Simulation summary

silver gallate in Cmmm, no. 65 by SevenNet-l3i5 (machine-learned potential) -> heat of formation -1.1 eV per atom
Cd2AlIn3O8 in R-3m, +3.6% biaxial strain in the (0001) plane by DFT (LDA) (remark: doubtful) -> hole effective mass (harmonic mean over directions) 1.774 mₑ
ordered SbSBr0.25I0.75 in Pm, no. 6 by r2SCAN+D3(BJ) (remark: doubtful: it includes the strain energy of another functional's geometry) -> heat of formation -0.6 eV per atom
SnCuAu2 in P2_1/m, no. 11 by DFT-PBEsol -> mean bond length between the Au site and its 12 nearest neighbours 2.931 angstrom
Ga2NP in P-6m2, no. 187 by r2SCAN+D3(BJ) -> heat of formation 0.3 eV per atom
MnCsP in P4/nmm, no. 129, spin polarization neglected by DFT-PBE -> N(E) within ~0.4 eV of E_F 1.294 states/eV per atom
boron nitride, freestanding sheet by HSEsol -> E_vac − E_VBM 6.7 eV
NbZr2AlO8 in I-4, no. 82, -2% [001] uniaxial strain by DFT-PBEsol -> elastic strain energy 4.279 meV/atom, uniaxial stress (tension positive) -6.272 GPa